## Al2GaP2As (P3m1)
DFT (PBEsol) results
Voigt–Reuss–Hill shear modulus: 45.39 GPa
Hill-averaged Young's modulus: 114.7 GPa
single-crystal elastic constant C11: 149.8 GPa
single-crystal elastic constant C12: 50.34 GPa
single-crystal elastic constant C13: 41.68 GPa